Calculated properties

Compound	Symmetry	Theory	Remark	Result
Ru4Al3In9	P1	BEEF-vdW	-	computed Eg 0.00 eV
Au3VTe4	P-43m	DFT (r2SCAN)	without LO-TO splitting	highest phonon wavenumber at q = 0 (without LO–TO splitting) 248 cm-1